Simulation summary

Mo1 Sn1 Ti2(100) (P4/mmm), a half-occupied layer of Ti termination above MoSn; DFT (r2SCAN); directionally averaged tensile surface stress 1.6 N/m
Ca1 Ir3 Si7 (R-3c), dilute Mn solute; DFT (r2SCAN) (remark: it replaces Ca); ΔH_soln (at solute saturation) 0.80 eV; solute relaxation volume -6.1 Å³ per solute atom; impurity moment μ_imp 4.2 Bohr magnetons
calcium ferrite-type MgAl2O4(201), Al termination above O, from the bulk band edges; hybrid DFT (HSE06); electron affinity 1.69 eV
Al2 Bi4 Sr3(100) (C2/c), Al termination above Bi, from the bulk band edges; hybrid DFT (HSE06); electron affinity 3.29 eV
Ca1 Ni1 (R-3m); r2SCAN+rVV10; calculated bandgap 0.00 eV
Ba2 Ge1 O4 (P2_1/c), missing Ge atom; r2SCAN with HSE06 band edges (remark: further charges may be stable); (0/2-) level relative to the valence band maximum 2.77 eV; (0/2-) level's depth below the conduction band minimum 3.06 eV; (3-/4-) level relative to the valence band maximum 3.36 eV; (3-/4-) level's depth below the conduction band minimum 2.46 eV
Ba3 Ca2 N6 Si2(001) (C2/c), Ba termination above N; DFT (r2SCAN); E_surf 1.09 J/m2
Ca4Mn2O7 (Cmce), (201) surface, ending in CaO over 2 O, Ca, Mn and O; r2SCAN+U; onset of empty surface states below the bulk CB edge 0.13 eV; directionally averaged tensile surface stress 0.9 N/m
Sr2RhTaO6 (I4/m), Li on Sr's site, in the growth that favours it most; r2SCAN with HSE06 band edges (remark: further charges may be stable); formation energy for EF in the middle of the band gap 0.68 eV
α-BeO, interstitial H atom next to an interstitial H atom; hybrid DFT (HSE06); pair binding energy (EF at the VBM, energy released on pairing) -0.53 eV; pair binding energy (EF at midgap, energy released on pairing) 1.08 eV; pair binding energy (EF at the CBM, energy released on pairing) -0.30 eV; pair binding energy (neutral defects, energy released on pairing) 3.98 eV
β-SbO2 (C2/c), O vacancy, site 8f at 0.19 0.45 0.68; r2SCAN with HSE06 band edges; unpaired electron number in the q = +2 state 0.00; unpaired electron number in the q = 0 state 0.00; unpaired electron number in the q = -1 state 1; unpaired electron number in the q = -2 state 0.00
Ca2 O4 Zr1 (Pbam), Al on the Zr site; r2SCAN with HSE06 band edges; unpaired electron number in the q = +1 state 0.00; unpaired electron number in the q = 0 state 1; unpaired electron number in the q = -1 state 0.00